Compound, Case, Method, "d(C_ads–Rh_surf), shortest [Å]", Fluorine–carbon bond length in the adsorbate [Å]
adsorbed CF₃ on Rh(111) with preadsorbed I at 4.0 atoms/nm², 1.01 nm² cell, rev-vdW-DF2, 2.03, 1.38